When B₁₈Ba₂Sr (P4/mmm) is calculated with r²SCAN, the MFP below which phonons contribute 50% of κ_lat at 300 K (r²SCAN, BTE) is 163.9 nm, the four-phonon (4ph) share of scattering among the phonons responsible for heat transport at 300 K from the Peierls–Boltzmann equation in r2SCAN is 6.0 % and the κ_L(isotopically pure)/κ_L(natural) − 1 (r2SCAN, 300 K) is 14.1 %.
When hafnium disulfide (P3̄m1) is calculated with r2SCAN+rVV10, the MFP below which phonons contribute 50% of κ_lat at 300 K (r²SCAN, BTE) is 91.3 nm and the four-phonon (4ph) share of scattering among the phonons responsible for heat transport at 300 K from the Peierls–Boltzmann equation in r2SCAN is 6.0 %.
We ran r²SCAN on As₂CaP (P1̄) and found that its MFP below which phonons contribute 50% of κ_lat at 300 K (r²SCAN, BTE) is 19.1 nm and its four-phonon (4ph) share of scattering among the phonons responsible for heat transport at 300 K from the Peierls–Boltzmann equation in r2SCAN is 7.5 %.
We ran r2SCAN+rVV10 on Bi₈Se₃ (R3̄m) and found that its MFP below which phonons contribute 50% of κ_lat at 300 K (r²SCAN, BTE) is 14.1 nm and its four-phonon (4ph) share of scattering among the phonons responsible for heat transport at 300 K from the Peierls–Boltzmann equation in r2SCAN is 20.6 %.
When Cu2HgSiS4 (Pmn21) is calculated with r²SCAN, the MFP below which phonons contribute 50% of κ_lat at 300 K (r²SCAN, BTE) is 88.1 nm, the direction-averaged phonon thermal conductivity of the isotopically pure crystal at 300 K from the Boltzmann transport equation with r2SCAN is 1.45 W m⁻¹ K⁻¹ and the four-phonon (4ph) share of scattering among the phonons responsible for heat transport at 300 K from the Peierls–Boltzmann equation in r2SCAN is 25.0 %.
When In4Sb3As (P-43m) is calculated with r2SCAN+rVV10, the MFP below which phonons contribute 50% of κ_lat at 300 K (r²SCAN, BTE) is 231.7 nm and the four-phonon (4ph) share of scattering among the phonons responsible for heat transport at 300 K from the Peierls–Boltzmann equation in r2SCAN is 22.0 %.
We ran r²SCAN on Y2SiTe (R-3m) and found that its MFP below which phonons contribute 50% of κ_lat at 300 K (r²SCAN, BTE) is 42.8 nm and its four-phonon (4ph) share of scattering among the phonons responsible for heat transport at 300 K from the Peierls–Boltzmann equation in r2SCAN is 13.5 %.
When boron monoselenide (R3̄m) is calculated with r2SCAN+rVV10, the MFP below which phonons contribute 50% of κ_lat at 300 K (r²SCAN, BTE) is 159.5 nm, the direction-averaged phonon thermal conductivity of the isotopically pure crystal at 300 K from the Boltzmann transport equation with r2SCAN is 159.76 W m⁻¹ K⁻¹ and the four-phonon (4ph) share of scattering among the phonons responsible for heat transport at 300 K from the Peierls–Boltzmann equation in r2SCAN is 3.1 %.
When Ba₃MoN₄ (Pbca) is calculated with r²SCAN, the MFP below which phonons contribute 50% of κ_lat at 300 K (r²SCAN, BTE) is 34.9 nm and the four-phonon (4ph) share of scattering among the phonons responsible for heat transport at 300 K from the Peierls–Boltzmann equation in r2SCAN is 7.6 %.
When LiO₄ScV (Imma) is calculated with r²SCAN, the MFP below which phonons contribute 50% of κ_lat at 300 K (r²SCAN, BTE) is 14.5 nm and the four-phonon (4ph) share of scattering among the phonons responsible for heat transport at 300 K from the Peierls–Boltzmann equation in r2SCAN is 9.0 %.
We ran r²SCAN on clinopyroxene Ge₂NaO₆V and found that its MFP below which phonons contribute 50% of κ_lat at 300 K (r²SCAN, BTE) is 20.1 nm and its four-phonon (4ph) share of scattering among the phonons responsible for heat transport at 300 K from the Peierls–Boltzmann equation in r2SCAN is 8.0 %.
When barium manganate(V) (R3̄m) is calculated with r²SCAN, the MFP below which phonons contribute 50% of κ_lat at 300 K (r²SCAN, BTE) is 2.9 nm, the four-phonon (4ph) share of scattering among the phonons responsible for heat transport at 300 K from the Peierls–Boltzmann equation in r2SCAN is 35.8 % and the κ_L/κ_L,bulk for a grain size of 50 nm (r2SCAN, 300 K) is 86.9 %.